r2SCAN run on amorphous InGaZnO4 (cooled at 3 K/ps), O atom (bonded to 2 Ga and 1 Zn at 1.85 to 2.07 Å), defect-free, quenched sample 8 (remark: such values missed their lab check; a learned potential made the glass; the sign means little, as η is near 1) finished: C_Q(¹⁷O) = 2.55 MHz, electric-field-gradient (EFG) asymmetry η = 0.90